Li3Mg2(100) surface (C2/m, no. 12) (21.6 Å film) was studied in MACE-MPA-0 (machine-learned potential), where its surface energy γ equals 0.70 J/m^2.
The (001) surface of CsI3 (Pnma) (5.0 Å film) was studied in PBEsol, where its surface energy γ equals 0.09 J/m^2.